Simulation summary

- amorphous InGaZnO4, O atom (bonded to 2 In and 1 Zn; 2.91 Å from the defect) at an O vacancy holding two H (charge +2; as one H on metal and a hydroxyl; the missing O was bonded to 1 Ga and 3 Zn; nearest metals Zn at 1.8 Å, Zn at 1.9 Å, Zn at 2.7 Å, Ga at 3.1 Å and In at 3.4 Å): HSE06 on r²SCAN geometries (remark: such values missed their lab check; a learned potential made the glass) ¹⁷O quadrupolar coupling constant C_Q 5.99 MHz
- amorphous indium gallium zinc oxide with an atomic ratio of In:Ga:Zn = 10:1:1, O atom (bonded to 2 In, 1 Ga and 1 Zn at 1.89 to 2.26 Å), defect-free, melt-quenched sample 2: HSE06 on r²SCAN geometries (remark: such values missed their lab check; a learned potential made the glass) ¹⁷O quadrupolar coupling constant C_Q 2.34 MHz
- amorphous indium gallium zinc oxide with an atomic ratio of In:Ga:Zn = 4:1:1, O atom (bonded to 4 In; to 3 In without the defect; 2.47 Å from the defect) at an O vacancy (charge +2; the missing O was bonded to 2 In and 1 Ga; nearest metals In at 2.1 Å, In at 2.2 Å, Ga at 2.2 Å, In at 3.2 Å and In at 3.9 Å): HSE06 on r²SCAN geometries (remark: such values missed their lab check; a learned potential made the glass) ¹⁷O quadrupolar coupling constant C_Q 3.07 MHz
- non-crystalline Ga-Zn oxide of metal composition Ga:Zn = 1:2, O atom (bonded to 2 Ga and 1 Zn; 3.53 Å from the defect) at interstitial H (charge +1; as a hydroxyl; nearest metals Ga at 2.4 Å, Zn at 2.5 Å, Zn at 2.6 Å, Ga at 2.8 Å and Zn at 3.1 Å): HSE06 on r²SCAN geometries (remark: such values missed their lab check; a learned potential made the glass) ¹⁷O quadrupolar coupling constant C_Q 5.97 MHz
- amorphous In-Ga-Zn oxide (In:Ga:Zn = 4:2:3), O atom (bonded to 1 In, 1 Ga and 1 Zn at 1.85 to 2.08 Å), defect-free, quenched sample 2: r²SCAN (remark: such values missed their lab check; a learned potential made the glass) ¹⁷O quadrupolar coupling constant C_Q 4.09 MHz, asymmetry parameter η of the electric field gradient tensor 0.66
- amorphous indium gallium zinc oxide with an atomic ratio of In:Ga:Zn = 5:1:6, O atom (bonded to 2 In and 2 Zn; 2.83 Å from the defect) at an O vacancy (charge +2; the missing O was bonded to 2 In and 1 Zn; nearest metals Zn at 2.1 Å, In at 2.4 Å, In at 2.4 Å, Zn at 3.0 Å and In at 3.3 Å): r²SCAN (remark: such values missed their lab check; a learned potential made the glass; includes a lasting rearrangement of the glass) ¹⁷O quadrupolar coupling constant C_Q -2.75 MHz, asymmetry parameter η of the electric field gradient tensor 0.69
- Ga2O3 in the amorphous phase, O atom (bonded to 3 Ga; 2.56 Å from the defect) at interstitial H (charge -1; as H on metal; nearest metals Ga at 1.5 Å, Ga at 2.3 Å, Ga at 3.0 Å, Ga at 3.4 Å and Ga at 3.5 Å): HSE06 on r²SCAN geometries (remark: such values missed their lab check; a learned potential made the glass; usually not the lowest form at this charge; includes a lasting rearrangement of the glass) ¹⁷O quadrupolar coupling constant C_Q 6.95 MHz
- amorphous indium gallium zinc oxide with an atomic ratio of In:Ga:Zn = 2:1:2, O atom (bonded to 1 Ga and 3 Zn at 1.94 to 2.07 Å), defect-free, melt-quenched sample 3: r²SCAN with semicore states (remark: such values missed their lab check; a learned potential made the glass) ¹⁷O quadrupolar coupling constant C_Q -1.67 MHz